Simulation summary

Compound	Symmetry	System	measured	Theory	Remark	Result
ScAl₃N₄	Cm, #8	(101̄) surface	-	HSE06, as a correction to r2SCAN	from the mean of two faces 1.8 eV apart	EA (HSE06) 0.96 eV; IP (HSE06, most stable facet) 6.02 eV
Sc₅ZrCu₄	P4mm, #99	-	-	r2SCAN	-	E_f -0.18 eV/atom
Ta₂O₅ (ditantalum pentoxide)	Pmmn, #59	-	-	r2SCAN	no self-trapped carrier was found	self-trapping energy of the electron polaron 0.00 eV
B-site ordered inverse spinel diiron nickel tetraoxide	P4₁22, #91	(001) surface	-	r2SCAN	-	molecular CH₄ adsorption energy (DFT, r2SCAN) -0.14 eV
Ag₂TeSe₃	Cc, #9	(111̄) surface	-	r2SCAN+rVV10	-	γ_surf 0.46 J/m²
SrAg₄Al₆	P6̄m2, #187	-	-	r2SCAN	-	mean atomic volume 18.8 A^3/atom
PbTbCuSe₃	Pnma, #62	-	-	HSE06	4f levels left out	calculated band gap Eg 2.09 eV
TcGe₆₃	P4̄3m, #215	-	-	HSE06	-	calculated band gap Eg 0.00 eV
NbTe₁₆Se₇O₅₆	Cm, #8	(221̄) surface	-	r2SCAN+rVV10	-	γ_surf 0.45 J/m²
LaCoAsH	P4/nmm, #129	-	-	r2SCAN	-	density 7.01 g/cm³; formation energy with respect to competing phases 86 meV/atom; total DOS at the Fermi energy 0.44 per eV per atom
RbTlHfSe3	P21/m	neutral Se vacancy, Se-rich	-	r2SCAN+rVV10	-	E_f 3.45 eV
ZrAsTe	P4/nmm, #129	-	-	r2SCAN+rVV10	-	magnetic moment per atom 0.00 μB per atom
ScNiGa5	P4/mmm	-	-	r2SCAN	-	mean atomic volume 15.9 A^3/atom
Mn₆ZnGaN₂	Fm3̄m, #225	-	-	r2SCAN	-	shear modulus 73 GPa; elastic modulus (E) 182 GPa
CaNi₂Ge₂	I4/mmm, #139	-	-	PBEsol	-	minimum eigenvalue of the electron-phonon resistivity tensor ρe-ph at 300 K 15.40 μΩ·cm; resistivity anisotropy ρ_max/ρ_min 1.19; phonon-limited electrical resistivity at 77 K from the Ziman formula 3.10 μΩ·cm; temperature coefficient of resistivity (TCR) due to electron-phonon scattering at 300 K 0.356 % per K; electron momentum relaxation time at 300 K (Drude model) 10.1 fs; ħω_p (PBEsol) 5.30 eV
Ti₃IrN	Imma, #74	(121) surface	-	PBEsol	-	γ_surf 2.40 J/m²
Ni2TiAl	Fm-3m	-	Ni2TiAl (phase not stated): Young's modulus 262.3 GPa (reaction phase in brazed joint, nanoindentation)	r2SCAN	-	shear modulus 71 GPa; elastic modulus (E) 189 GPa
FeAlO₄	P2₁/c, #14	(111̄) surface	-	r2SCAN	-	IP 7.47 eV
SrMg4Ag	Cmcm	(061) surface	-	r2SCAN	-	γ_surf 0.70 J/m²
Tl₂ZrI₆	R3̄, #148	-	-	r2SCAN+rVV10	-	mean atomic volume 40.3 A^3/atom
Nd₅AgSe₈	I4̄, #82	As atom occupying a Se lattice site	-	the study of a defect (r2SCAN+rVV10, against HSE06's band edges)	-	defect formation energy E_f (EF at midgap, most favorable chemical potentials) 1.47 eV
Ba6Mo3O12(SO6)	R3	-	-	HSE06	-	E_f -2.40 eV/atom
NbV₇C₈	Fm3̄m, #225	spin polarisation off	-	r2SCAN	-	density 6.14 g/cm³; cohesive energy 6.77 eV/atom; total DOS at the Fermi energy 0.445 per eV per atom
MnP2O7	P63/m	-	-	r2SCAN+U	the magnetic order is undecided	site magnetic moment (max.) 2.58 μB; saturation magnetization 0.29 T; FM stabilisation energy against the most favourable competing order 0.0 meV per magnetic atom